Compound, Space group, Method, Remark, Result, experimental value
RbPrSe2 (0001)/Ag2BaS2 (0001) interface, -, r²SCAN+rVV10, -, work of separation 0.620 J/m²; shortest distance across 2.49 Å; interface dipole -3.89 eV, -
titanium digermanide/cadmium selenide (0001) contact, -, r²SCAN with HSE06 band edges, this method failed a lab check: a barrier's change between two contacts on one III–V crystal; this method failed a lab check: a barrier's change between two nitrides or other such compounds on Si or Ge, electron barrier -0.329 eV; hole barrier 1.74 eV, -
Si0.34375Ge0.65625/Si0.46875Ge0.40625Sn0.125 on Ge0.9375Sn0.0625(110), -, HSE06+SOC, -, electron barrier from the first layer into the second 0.0778 eV; hole barrier from the first layer into the second 0.0115 eV; calculated first layer's gap 0.714 eV; calculated second layer's gap 0.803 eV, -
molybdenum trioxide (100)/SrMg2As2 (0001) interface, -, r²SCAN+rVV10 with HSE06 band edges, -, valence offset (film less substrate) -2.64 eV; conduction offset (film less substrate) -1.29 eV, -
Fm-3m ThN(111) on Fm-3m TaN(100), -, r²SCAN+rVV10, -, work of separation 2.84 J/m²; shortest distance across 2.48 Å; contact potential 0.657 eV, -
aluminum (100)/magnesium indium sulfide (100) Schottky contact, -, r²SCAN+rVV10 with HSE06 band edges, this method failed a lab check: a barrier's change between two metals on one substrate, electron barrier 0.172 eV; hole barrier 2.55 eV, -
AsBa2MgP, "Cmc2_1, orthorhombic", evGW0, -, calculated band gap 1.97 eV, -
Im-3 IrAs3(110) on Fm-3m BaF2(110), -, r²SCAN+rVV10, -, work of separation 0.612 J/m²; shortest distance across 2.19 Å; interface dipole 1.88 eV, -
"AlInAs2 (112) [zincblende (110)]/germanium (100) interface, lattice match 4", -, r²SCAN+rVV10, -, work of separation 1.09 J/m²; shortest distance across 2.42 Å; interface dipole 0.141 eV, -
gallium oxide/4H-SiC, -, r²SCAN with hybrid band edges, a learned potential made the glass, hole barrier 2.56 eV, "the interface of SiC with Ga2O3 (amorphous): valence band offset 2.8 eV (SiC's edge is the higher, amorphous Ga2O3 with 6H-SiC, by PVD, XPS Kraut method)"
TaN-terminated ε-TaN-structured tantalum nitride (11−21)–nickel (001) interface, -, r²SCAN+rVV10, -, work of separation 3.57 J/m²; work of adhesion (at most twice the metal's surface energy) 3.57 J/m²; contact angle 77.1 degrees; spacing 1.82 Å, -
Ti2GaC (0001)/terbium (0001) interface, -, r²SCAN+rVV10, -, work of separation 3.21 J/m²; shortest distance across 2.84 Å; contact potential 1.36 eV, -
Cmce Ga(001) on P42/mnm Ti2N(110), -, r²SCAN+rVV10, -, work of separation 3.89 J/m²; shortest distance across 2.60 Å; contact potential 0.829 eV, -
Fm-3m TiN(100) on P4/nmm LaSF(001), -, r²SCAN+rVV10 with HSE06 band edges, this method failed a lab check: a barrier's change between two metals on one substrate, electron barrier -0.344 eV; hole barrier 2.70 eV, -
BN on CdI2, -, r²SCAN+rVV10, -, binding energy 12.5 meV/Å²; spacing 3.63 Å; interface dipole -0.0927 eV, -
molybdenum (100)/zinc oxide (10-10) interface, -, r²SCAN+rVV10, -, shortest distance across 2.06 Å; interface dipole -0.605 eV, -
zirconium disilicide (021)/thallium indium ditelluride (100) Schottky contact, -, r²SCAN+rVV10 with HSE06 band edges, this method failed a lab check: a barrier's change between two metals on one substrate, electron barrier 0.0873 eV; hole barrier 0.825 eV, -
yttrium scandate (110)/tin niobate (100) interface, -, r²SCAN+rVV10, -, work of separation 1.11 J/m²; shortest distance across 2.16 Å; interface dipole -1.04 eV, -
Fm-3m PbS(100) on Fm-3m CaSe(100), -, r²SCAN+rVV10, -, work of separation 0.949 J/m²; shortest distance across 2.85 Å; interface dipole 0.294 eV, -
Fm-3m Ag(100) on P-421m BaS3(100), -, r²SCAN+rVV10, this method failed a lab check: work of separation, work of separation 1.22 J/m², -
P63/mmc YCuO2(10-10) on Fd-3m Si(100), -, r²SCAN+rVV10 with HSE06 band edges, -, valence offset (film less substrate) -1.67 eV; conduction offset (film less substrate) 1.14 eV, -
"AlB2-type yttrium disilicide (11-20)/Ca3BiN (100) interface, lattice match 3", -, r²SCAN+rVV10, this method failed a lab check: work of separation, work of separation 1.26 J/m², -
CaMg2Bi2 (0001)/rubidium hexachloroplatinate (111) interface, -, r²SCAN+rVV10, -, work of separation 0.728 J/m²; shortest distance across 2.34 Å; interface dipole -1.85 eV, -
CaPd on a hafnium oxide substrate, -, DFT-r2SCAN, a learned potential made the glass, work function of the parted electrode 2.69 eV; unrelaxed work of separation 2.48 J/m², -
GaSi on amorphous ZrO2, -, r²SCAN with HSE06 band edges, a learned potential made the glass; doubtful, hole barrier 4.01 eV, -
NaErS2 (10-14)/copper indium diselenide (110) interface, -, r²SCAN+rVV10 with HSE06 band edges, 4f levels left out, valence offset (film less substrate) -1.39 eV; conduction offset (film less substrate) 1.01 eV, -
"cesium bromide (110)/Si3Ge (110) [diamond structure (100)] interface, lattice match 2", -, r²SCAN+rVV10 with HSE06 band edges, -, valence offset (film less substrate) -2.01 eV; conduction offset (film less substrate) 2.73 eV, -
tellurium dioxide (101)/beryllium silicon nitride (010) interface, -, r²SCAN+rVV10, -, work of separation 1.81 J/m²; shortest distance across 1.69 Å; interface dipole -1.75 eV, -
CaMg2Bi2 (0001)/tantalum pentoxide (100) interface, -, r²SCAN+rVV10, -, work of separation 0.785 J/m²; shortest distance across 2.04 Å; interface dipole -0.386 eV, -
silicon (111)/tantalum(V) nitride (001) interface, -, r²SCAN+rVV10 with HSE06 band edges, -, valence offset (film less substrate) 1.14 eV; conduction offset (film less substrate) 0.0161 eV, -
"RbNdO2 (0001)/copper aluminum ditelluride (103) interface, lattice match 3", -, r²SCAN+rVV10 with HSE06 band edges, 4f levels left out, valence offset (film less substrate) 0.332 eV; conduction offset (film less substrate) 3.01 eV, -
Co2FeGa (111)/Ge2As2Te5 (0001) Schottky contact, -, r²SCAN+rVV10 with HSE06 band edges, this method failed a lab check: a barrier's change between two metals on one substrate, electron barrier -0.114 eV; hole barrier 0.566 eV, -